Compound	Symmetry	Functional	Remark	Result
ordered Sr0.5Ca0.5As	P-62m	r²SCAN+rVV10 and r²SCAN	-	Fröhlich polaron constant α of conduction electrons 0.795; polaron binding energy for electrons 21 meV; e⁻ polaron eff. mass 0.32 m_e; hole Fröhlich coupling constant 0.799; hole-polaron binding energy E_b 21 meV; m* (hole polaron) 0.62 m_e
Y3C4	P4/mnc	r²SCAN	without LO-TO splitting	highest Γ-point phonon frequency 1675 cm^-1
chalcopyrite ZnSnN2	I-42d	r²SCAN	-	average electronic contribution to the dielectric constant 8.26
spinel Cr2MnO4	-	PBEsol+U	-	optical permittivity ε_opt 5.19; phonon contribution to the static permittivity 5.07; real part of the refractive index 2.28; birefringence 0.000; below-gap reflectance 0.152; electronic polarizability volume 10.5 Å³ per formula unit